Simulation summary

the reaction ring-C5* → CCCCC* on Ru(10-15), ring-C5: a ring of bare carbon atoms
functional: optB88-vdW//rev-vdW-DF2
remark: the same calculation in rev-vdW-DF2 missed its lab check
activation energy from the adsorbed reactant: 0.19 eV

breakdown of Mo(PF₃)₃ already adsorbed on molybdenum (110) into Mo(PF₃)₂* and PF₃*
functional: RPBE//rev-vdW-DF2
remark: the saddle is mainly another motion than the bond's breaking
activation energy from the adsorbed reactant: 0.15 eV